DFT results

| Formula | System | Theory | Remark | Log10 of the rate constant of the reaction from the adsorbed state in s⁻¹ (250 °C) |
|---|---|---|---|---|
| a-HfO<sub>2</sub> with an OH site density of 6.7 sites/nm² | reaction [C6H6N]* + GaMe3 → Me* + [C6H6N]GaMe2 (GaMe3 = trimethylgallium) at a full inhibitor layer of aniline (bound by aniline + OH* → C6H6N* + H2O; 4.2 per nm²), 1.19 nm² cell, gas at 10 Pa | transition-state theory on rev-vdW-DF2//r2SCAN+rVV10 | not checked against measurements; from a constrained structure, not a true saddle; one patch of a glass that a learned potential made; with estimated vibrations | -9.5 |